Computed values

When the N_O–Cl_O center in monoclinic ZrO2 (P2_1/c) (charge +1, spin 1/2, on the O site with 3 Zr at a mean 2.09 Å and the O site with 3 Zr at a mean 2.09 Å, about C1 symmetry, nucleus: N with 3 Zr at 2.16 to 2.23 Å, part of the defect and with the most spin) is calculated with HSE06 (remark: this charge is never the stable one), the smallest-magnitude principal value of the ¹⁴N hyperfine tensor is -18.2 MHz, the principal component of A(¹⁴N) with the second-largest magnitude is -18.9 MHz, the largest-magnitude principal component of the nitrogen-14 hyperfine interaction is 91.0 MHz and the core-polarization contribution to the ¹⁴N isotropic hyperfine coupling constant is -37.4 MHz.
When an O atom (neighbours Ga at 1.84 Å (which has 4 O), Ga at 1.84 Å (4 O), Ga at 1.96 Å (5 O); 2.37 Å from the defect) at an O vacancy (charge +2; the missing O was bonded to 3 Ga; nearest metals Ga at 2.1 Å, Ga at 2.3 Å, Ga at 2.7 Å, Ga at 2.7 Å and Ga at 3.8 Å) in amorphous InGaO_x (In/Ga = 1/5) (1 eV broadening, energy scale calibrated to ZnO's measured peak) is calculated with LAK with a full core hole on r²SCAN geometries (remark: such values missed their lab check; a learned potential made the glass), the O K-edge onset energy (σ = 0.25 Mb) is 532.49 eV, the center of mass of the O K-edge XAS spectrum between 528 and 548 eV is 539.16 eV, the O K-edge XANES peak energy (peak 1 of 2) is 535.3 eV and the energy of the 2nd of 2 peaks in the O K-edge XANES is 541.4 eV.
When gaseous CFBr3 (name: tribromofluoromethane) is calculated with binary-encounter-Bethe (BEB) theory on G0W0 levels//ωB97X-D3(BJ) (remark: not checked against measurements), the electron-impact TICS at 12 eV is 0.488 Å², the electron-impact TICS at 15 eV is 2.69 Å², the electron-impact TICS at 20 eV is 6.12 Å², the electron-impact TICS at 30 eV is 10.7 Å², the electron-impact TICS at 50 eV is 14.2 Å² and the electron-impact TICS at 70 eV is 14.8 Å².
When initially bare rutile SnO2(110), after replacing 2.3 O per nm² by S (1.29 nm² cell) is calculated with r²SCAN+rVV10 (remark: sensitive to the slab's thickness), the no. of broken back bonds (whole cell) is 0.
When gaseous Si(NMe2)2(OiPr) (name: bis(dimethylamido)(isopropoxo)silicon) is calculated with binary-encounter-Bethe (BEB) theory on Hartree-Fock orbitals with an ωB97M-V threshold (remark: this method missed its lab check), the maximum total EI cross section is 27.5 Å².
We ran RPBE//rev-vdW-DF2 on the reaction Ti(N(CH3)2)2Cl2* + SiI3* → Ti(N(CH3)2)2Cl* + SiClI3* on Si/Ti-terminated C54-TiSi2(131) (axes a < b < c) (remark: close to its periodic image, so may depend on the cell's size; the barrier may be far too high, as the top wasn't joined to the reactant; no saddle, as the path falls straight to the products; a reactant or product has no intact minimum) and found that its proposed-path barrier height with the reactants adsorbed far apart as the zero of energy is 1.43 eV.
When the surface reaction HCHO_ads → HCO_ads + H_ads on Rh(111) with 3.0 × 10¹⁴ cm⁻² of preadsorbed CH2CHCH2 (1.01 nm² cell) is calculated with harmonic transition-state theory on RPBE//rev-vdW-DF2 (remark: any barrier to entering the layer is left out), the base-10 logarithm of the reaction probability per incident gas molecule at 300 °C, if not blocked by the layer is -4.5.
We ran transition-state theory on r²SCAN+rVV10 on the etch step *NbF4 + *F → NbF5(g) (the Nb is an adatom, and takes F from the terrace) on Nb(110) with 0.8 F/nm² on the terrace (1.23 nm² cell) (remark: not checked against measurements; a higher saddle may lie on the way; the products lie above the transition state) and found that its log10 of the first-order rate constant k (s⁻¹) for crossing the barrier at 25 °C is 0.5, its log10 of the first-order rate constant k (s⁻¹) for crossing the barrier at 250 °C is 5.7 and its log10 of the first-order rate constant k (s⁻¹) for crossing the barrier at 600 °C is 8.5.
We ran PBE0-D3(BJ) on r²SCAN+rVV10 geometries on the reaction Zn-O + NH3 → Zn-NH2 + H-O of one molecule with one Zn-O bond in amorphous ZnSnO3 (at one 2.01 Å bond picked for a low transition state, with the attacked Zn bonded to 4 O, and the leaving O to 2 Sn and 1 Zn at angles of 98° and 132° to the bond) (remark: barely checked against measurements; a learned potential made the glass; other bonds change too; probably about 0.2 eV too low, to judge by coupled cluster on molecules; the search is unsure in glasses with a metal; a higher saddle may lie on the way) and found that its activation energy relative to the molecule's lowest-energy state next to the bond is 0.60 eV.
We ran r²SCAN+rVV10 on the polar Pca2₁ phase of HfO2 with 6.25 cat.% Er and compensating vacancies on 1.56% of O sites ((111) film at 0% biaxial strain, one quasi-random Hf30Er2O63 cell, uniform polarization reversal with oxygen crossing the cation planes, through Pbcm) and found that its mean anion displacement relative to the cations is 0.703 Å and its effective anion charge averaged over the switching path is -2.03 e.
When the reaction As-As + H2 → As-H + H-As of one molecule with one As-As bond in amorphous As2Se3 (at one 2.54 Å bond picked for a low product, with the attacked As bonded to 2 Se and 1 As, and the leaving As to 2 Se and 1 As at angles of 84° and 114° to the bond, at the transition state) is calculated with r²SCAN+rVV10 (remark: a learned potential made the glass; a higher saddle may lie on the way), the r(As_attacked···As_leaving) is 3.45 Å, the internuclear distance r between the target arsenic and the molecule's hydrogen atom that attacks it is 2.02 Å, the internuclear distance r between the attacking and transferred H atoms of the molecule is 0.83 Å and the As(leaving)–H(transferred) distance is 2.04 Å.
We ran r2SCAN on the 10 O atoms (those within 4 Å of the defect) at an O vacancy holding one H (charge +1; as H on metal; the missing O was bonded to 2 Ga and 1 Zn; nearest metals Zn at 1.6 Å, Ga at 1.7 Å, Ga at 3.1 Å, Ga at 3.1 Å and Ga at 3.3 Å) in amorphous indium gallium zinc oxide with an atomic ratio of In:Ga:Zn = 1:4:1 (remark: not checked against measurements; a learned potential made the glass; without the cell's charged background, about 0.2 eV higher per unit of positive charge) and found that its mean O 1s ΔBE (initial state, same atoms, defective minus defect-free) is -0.30 eV.
We ran transition-state theory on HSE06-D3(BJ)//r²SCAN+rVV10 on the reaction O-Co(iPr-amd)* + N2H4 → O-Co(NHNH2)* + HiPr-amd (co-reactant's ligand exchange; following O-H* + Co(iPr-amd)2 → O-Co(iPr-amd)* + HiPr-amd; the grafted Co is bonded to one O and one OH of the surface; iPr-amd = N,N'-diisopropylacetamidinato) on SiO2(101) surface (α-cristobalite) bearing 4.9 OH/nm² as single silanols (1.63 nm² cell) (remark: r2SCAN+rVV10 missed its lab check on barriers; the products lie above the transition state; the reference surface isn't in its lowest form; the reference surface relaxed to a lower form) and found that its log₁₀ of the first-order rate constant for reaction from the adsorbed state, in s⁻¹, at 100 °C is 8.5, its log₁₀ of the first-order rate constant for reaction from the adsorbed state, in s⁻¹, at 200 °C is 9.4, its log₁₀ of the first-order rate constant for reaction from the adsorbed state, in s⁻¹, at 300 °C is 10.0 and its log₁₀ of the first-order rate constant for reaction from the adsorbed state, in s⁻¹, at 400 °C is 10.4.
When the O_i–Al_Si center in 4H-SiC (4H polytype, charge 0, Cs symmetry, local vibrational mode: the 2nd highest of 2, mostly of atoms other than the defect's O) is calculated with r2SCAN (remark: may lie within the host's longitudinal optical band), the ν_harm is 1010 cm-1 and the harmonic LVM frequency ω with ¹³C instead of ¹²C at one C neighbor 1.38 Å from the defect O atom is 980 cm-1.
When Bi on Ge's site next to a vacancy of Ge in diamond-cubic Ge (Fd-3m) (at the measured lattice, charge -2, spin 1/2, about Cs symmetry, nucleus: Ge with 4 Ge at 2.45 to 2.46 Å, 4.24 Å from the atom with the most spin, mean of 2 alike) is calculated with HSE06 (remark: probably depends on the cell's size; sensitive to the k-mesh; the isotropic part lacks core polarization), the smallest-magnitude principal value of the ⁷³Ge hyperfine tensor is -2.12 MHz, the ⁷³Ge A-tensor principal component (second largest in magnitude) is -2.21 MHz and the ⁷³Ge A-tensor eigenvalue of largest magnitude is -5.52 MHz.
When the Nb_Hf–In_Hf center in monoclinic HfO2 (P2_1/c) (charge +1, spin 1/2, about C1 symmetry, nucleus: O with 3 Hf at 2.04 to 2.15 Å, 2.73 Å from the atom with the most spin) is calculated with r²SCAN on HSE06 geometries (remark: in a test radical the isotropic part was over 25% off the all-electron value), the ¹⁷O hyperfine coupling (A_xx + A_yy + A_zz)/3 is -13.6 MHz and the axial component of the ¹⁷O hyperfine tensor, (A∥ − A_iso)/2 is -13.6 MHz.
We ran r²SCAN molecular dynamics on the recoil ejection of SiI from the surface of H/Si(100)-(2×1) (1 H per dimer atom, then H → I at 3.4 nm⁻²) (kick along the outward normal to the group SiI as a whole, which has 3 Si-Si bonds to the surface and whose Si lies 2.27 Å below the highest atom, 1.18 nm² cell at 0 K, one trajectory after a recoil of 31.27 eV, the departing fragment being the kicked atoms with any ligands that hung on them, less any that have broken away) and found that its drag-back force on the escaping fragment at 62.62 fs is 1.60 eV/Å, its drag-back force on the escaping fragment at 72.15 fs is 1.30 eV/Å and its drag-back force on the escaping fragment at 140.83 fs is 0.23 eV/Å.
When the aqueous cleavage of the Si-C bond of SiF3-CH2SiH3 (a cluster model of SiC or SiCO) by NH2O⁻ (3 further explicit waters, etchant at 1 mol/L, associative path) is calculated with LC-ωPBE-D3(BJ)/SMD//B3LYP-D4 (remark: this method missed its lab check; no saddle was found, so a constrained structure stands in for it), the G(TS1) − ΣG(isolated reactants) at 25 °C (Si–O bond formation and 2 H transfers) is 43.5 kJ mol⁻¹.
When the I_As defect in CuAu-ordered GaAlAs2 (P-4m2) (an ordered alloy, with the pure elements as reservoirs) is calculated with rev-vdW-DF2 with HSE06 band edges (remark: not checked against measurements), the formation energy (E_F = E_g/2) is 1.88 eV and the most stable charge state with the Fermi level at midgap is 2 e.
When the gas-phase conversion of SiCl4 to SiBrCl3 via protonolysis by HBr with release of HCl is calculated with r²SCAN-D4//ωB97X-D3(BJ), the heat of reaction ΔH at 298 K is 8.0 kJ mol⁻¹.
When an O atom (bonded to 1 In and 2 Ga; to 2 In and 2 Ga without the defect; 3.34 Å from the defect) at an O vacancy holding one H (charge -1; as H on metal; the missing O was bonded to 1 In and 2 Ga; nearest metals Ga at 1.7 Å, Ga at 2.1 Å, Ga at 2.5 Å, In at 3.2 Å and In at 3.4 Å) in amorphous indium gallium zinc oxide with an atomic ratio of In:Ga:Zn = 1:2:1 is calculated with r2SCAN (remark: not checked against measurements; a learned potential made the glass; metals trap two of the electrons, and in HSE06 such forms are almost never as stable as charge +1; includes a lasting rearrangement of the glass; without the cell's charged background, about 0.2 eV higher per unit of positive charge; with the core hole its sign may differ), the initial-state chemical shift of the O 1s binding energy from its mean in the defect-free film is 0.48 eV and the initial-state O 1s core-level binding energy shift relative to the same atom in the defect-free structure is -0.19 eV.
We ran ωB97M-V/SMD//B3LYP-D4 on the aqueous cleavage of the Sn-O bond of Sn(OH)3-OSn(OH)2CH3 (a cluster model of a tin-oxo resist) by H2O2 (keeping its O-O bond) (3 further explicit waters, etchant at 1 mol/L, a path on which the metal first binds the new group) (remark: this method missed its lab check; includes the metal's uptake of water; the metal may hold too few waters; forms with a further bridge, which can be much lower, were left out) and found that its Gibbs free energy of the reactant complex relative to the separated reactants at 25 °C is -52.5 kJ mol⁻¹, its ΔG of TS1 for Sn-O bond formation at 25 °C with respect to the separate reactants is -25.1 kJ mol⁻¹, its Gibbs energy change at 25 °C from the separated reactants to the first intermediate (bond uncleaved, metal bearing a new group other than water) is -46.8 kJ mol⁻¹, its Gibbs free energy of the second intermediate (bond intact, new non-water ligand on the metal) relative to the separated reactants at 25 °C is -46.3 kJ mol⁻¹, its G_rel of the 3rd TS (Sn-O bond-breaking step, T = 25 °C, zero at isolated reactants) is -6.1 kJ mol⁻¹ and its Gibbs energy ΔG of the post-reactive complex relative to the reactants at infinite separation (25 °C) is -33.3 kJ mol⁻¹.
We ran BEEF-vdW on rev-vdW-DF2 geometries on an ordered monolayer of the phosphonic acid C12H11O3P (R-PO(OH)2 → RPO3H* + ½ H2, R = biphenyl-4-yl) on bare RuAl(110) (3.19 molecules per nm², 2 per cell) (remark: not checked against measurements; r2SCAN+rVV10's magnetism here may be an artefact) and found that its grafting energy per molecule from the vapour onto the ungrafted surface (favourable when negative) is -2.05 eV and its Φ_bare is 4.91 eV.
When an In atom (bonded to 5 O and 1 H; to 6 O without the defect; 2.00 Å from the defect) at an O vacancy holding two H (charge +2; as one H on metal and a hydroxyl; the missing O was bonded to 4 In; nearest metals In at 2.1 Å, In at 2.1 Å, In at 2.4 Å, In at 2.6 Å and In at 3.5 Å) in In2O3 with an amorphous structure is calculated with r2SCAN (remark: such values missed their lab check, which had only other elements; a learned potential made the glass), the C_Q(¹¹⁵In) is -226 MHz and the EFG tensor asymmetry is 0.73.
We ran r2SCAN on a vacancy of O next to interstitial H in HfZrO4 (Pc) (on the O site with 1 Hf + 2 Zr neighbours at a mean 2.11 Å, net spin 0 μB at charge +1 and 1 μB at charge 0) (remark: one charge is never the lowest (negative U)) and found that its mass-weighted structural difference ΔQ = (Σ m_i ΔR_i²)^½ between charge states +1 and 0 is 2.12 amu^½ Å and its ΔR_max between charge states +1 and 0 is 0.20 Å.
When a surface Cu atom (bonded to 9 Cu, and to O of the adsorbate; 0.1 Å above the adsorbate-free surface's top heavy atom) beside intact adsorbed tBuOH on bare Cu(111) (coverage 1.14 per nm²) is calculated with r²SCAN on r²SCAN+rVV10 geometries, the ground-state QTAIM charge of Cu is 0.16 e and the Bader charge of Cu with the core hole (hole charge included) is 0.66 e.
We ran r²SCAN+rVV10//rev-vdW-DF2 on the reaction AlH3(N(CH3)3)* → AlH2(N(CH3)3)* + H* on Ru(0001) precovered with 5.9 Cl per nm² (1.02 nm² cell) (remark: the same calculation in rev-vdW-DF2 missed its lab check on clean surfaces' barriers; no saddle, as the path falls straight to the products) and found that its activation energy along the proposed path, from the adsorbed reactant is 0.00 eV and its maximum energy along the proposed reaction path, relative to the gas-phase reactant is -3.97 eV.
When a •C≡Si_3 centre near the polar-face 4H-SiC/SiO2 interface (0.8 Å into the 4H-SiC from interface 2, the C face, (000-1), of 4H-SiC against SiO2, total charge +1, reaction: among the atoms of C-H + H on an anion, a step that breaks O-H and forms C-H) is calculated with r2SCAN (remark: one path at one site in one model; a more direct path may be much lower; the same calculation in HSE06 missed its lab check), the activation energy of the reverse reaction is 0.47 eV.
We ran r2SCAN on an O atom (bonded to 4 In at 2.10 to 2.33 Å) in amorphous InZnO_x (In/Zn = 5/1) (defect-free, quenched sample 6) (remark: such values missed their lab check; a learned potential made the glass) and found that its ¹⁷O C_Q is 3.32 MHz and its EFG tensor asymmetry is 0.26.
We ran rev-vdW-DF2 on the band of the symmetric C-H stretch of CH2 bonded to C and N (2 modes per cell) at the reacting site before the step O-H* + O-SiH2(NEt2)* → (O)2SiH2* + HNEt2 (earlier: SiH2(NEt2)2 binds at O-H and loses NEt2 as HNEt2) on a-InGaZnO4 with 6.9 surface OH sites per nm² (1.2 nm² cell) (remark: such values missed their lab check in r2SCAN+rVV10; one small patch, and a learned potential made the glass) and found that its intensity-weighted ⟨ν̃_harm⟩ is 2906 cm-1.
When a Si atom (bonded to 3 N at 1.64 to 1.85 Å and 1 O at 1.66 Å; 0.0 Å from the defect's centre; 3.6 Å into the amorphous Si2N2O from the interface) at a Si dangling bond (backed by two N and one O) (charge +1; 3.6 Å into the amorphous Si2N2O from the interface) in a stack of Si2N2O on Si(001) is calculated with r²SCAN ΔSCF on HSE06 geometries (remark: atoms' shifts narrowly missed their lab check; one small model of the interface; the frozen core made Si's shifts 12% too large in test molecules; includes this model's interface dipole), the Si 2p XPS chemical shift from the mean binding energy inside the defect-free silicon is 4.04 eV.
When the reactant complex of the gas-phase oxidative addition RhCp(CO) + HBr → RhHCpBr(CO) (singlet) is calculated with PW6B95-D3(BJ)//ωB97X-D3(BJ) (remark: not checked against measurements), the ΔH_298 with respect to the isolated reactants is -72.8 kJ mol⁻¹.